DFT results

α-cristobalite SiO2(101) with 4.9 single silanols per nm², band of the symmetric N-C stretch of CH3 bonded to N (mixed with the N-N stretch of NH bonded to Hf and N; one mode per cell) at the reacting site after the step O-HfCl3* + Me2NNH2 → O-HfCl2(NHNMe2)* + HCl (earlier: HfCl4 binds at O-H and loses Cl as HCl), 1.6 nm² cell; PBEsol (remark: not checked against measurements; the product may have lower forms); infrared intensity per cell for polarization perpendicular to the surface: 16 km/mol